Computed values

We ran DFT-r2SCAN on Ga$_{3}$Mn$_{2}$ (I4/mmm, tetragonal) and found that its density ρ is 7.29 g/cm3, its energy of cohesion is 3.11 eV per atom and its electronic DOS g(E$_{F}$) is 0.293 per eV per atom.
When BaI$_{7}$LaSr (C2/m, monoclinic) is calculated with r2SCAN+rVV10, the density ρ is 2.84 g/cm3 and the energy of cohesion is 3.69 eV per atom.
When AgCaO$_{4}$V (Fdd2, orthorhombic) is calculated with r2SCAN+U, the density ρ is 4.43 g/cm3 and the energy relative to competing phases is 22 meV per atom.
When CaTc2Si2 (I4/mmm) is calculated with DFT-r2SCAN, the density ρ is 5.58 g/cm3, the energy relative to competing phases is 16 meV per atom and the electronic DOS g(E$_{F}$) is 0.49 per eV per atom.
We ran DFT-r2SCAN on B$_{4}$CaIr$_{4}$Lu (F222, orthorhombic) and found that its density ρ is 11.79 g/cm3, its energy relative to competing phases is 9 meV per atom, its energy of cohesion is 6.74 eV per atom and its electronic DOS g(E$_{F}$) is 0.34 per eV per atom.
When Co$_{3}$Fe$_{3}$Ge$_{2}$ (P$\bar{4}$m2, tetragonal) is calculated with DFT-r2SCAN, the density ρ is 8.86 g/cm3, the energy relative to competing phases is 12 meV per atom, the energy of cohesion is 4.65 eV per atom and the electronic DOS g(E$_{F}$) is 0.30 per eV per atom.
We ran DFT-r2SCAN on nickelphosphide (Ni$_{3}$P) and found that its density ρ is 8.08 g/cm3, its energy relative to competing phases is -16 meV per atom, its energy of cohesion is 4.77 eV per atom and its electronic DOS g(E$_{F}$) is 0.53 per eV per atom. When it is measured, the density is 7.9 g/cm³ (pycnometry).
We ran DFT-r2SCAN on CCaO$_{3}$ (P$\bar{1}$, triclinic) and found that its density ρ is 2.77 g/cm3 and its energy of cohesion is 6.07 eV per atom. Experimentally, CCaO3 (R-3c) has a cohesive energy of 2850 kJ/mol, or 5.908 eV per atom (standard enthalpy of atomization). Experimentally, CCaO3 (hexagonal) has a density of 2.71 g/cm³ (single crystal).